DFT results

rhombohedral lithium niobate (space group R3c, no. 161), substitutional sulfur impurity at the oxygen site by r2SCAN meta-GGA (remark: this charge state isn't settled) → nearest-neighbour S–Li distance, charge state -1 2.20 angstrom, magnitude of the S displacement from its lattice site for defect charge -1 0.36 angstrom